Calculated properties

- (111)Si/SiO2 structure, Si atom (bonded to 1 O at 1.62 Å, 1 H at 1.65 Å and 2 Si at 2.31 to 2.32 Å; bonded to the added H; 0.6 Å into the Si from the interface) at interstitial H (charge +1; 0.7 Å into the Si from the interface) in a stack: HSE06 ΔSCF (remark: atoms' shifts narrowly missed their lab check; one small model of the interface; the frozen core made Si's shifts 12% too large in test molecules) Si 2p core-level binding-energy shift ΔEB from the average peak position inside the pristine silicon 2.14 eV